r2SCAN run on α-Al₂O₃ in #167, (C(Al)–Zn(Al)) defect complex, defect charge of 0 finished: Bader charge of one O atom 0.9 Å from the defect center = -1.34 e, Bader charge of one O atom 1.9 Å from the defect center = -1.39 e, Bader charge of one O atom 2.0 Å from the defect center = -1.63 e, Bader charge of one O atom 2.2 Å from the defect center = -1.60 e, Bader charge of one O atom 2.7 Å from the defect center (lower value of the 2 types at that distance) = -1.62 e, partial charge q from Bader analysis of one O atom 2.7 Å away from the defect center, the higher in signed value of 2 types there = -1.41 e
r2SCAN on r2SCAN+rVV10 geometries run on low-cristobalite SiO₂ (101) facet terminated by single silanols at 4.9/nm², surface O atom (bonded to Si, and to Hf of the adsorbate; 0.3 Å below the adsorbate-free surface's top heavy atom) beside the adsorbed product of the step O-Hf(NEtMe)3* → O-Hf(NEtMe)(NMeCHMe)* + HNEtMe (earlier: Hf(NEtMe)4 binds at O-H and loses NEtMe as HNEtMe), adsorbed at a surface density of 0.61 × 10¹⁴ per cm² (remark: the product may have lower forms) finished: O Bader charge (ground state) = -1.50 e, Bader charge on O in the core-hole state, including the charge of the hole = -0.84 e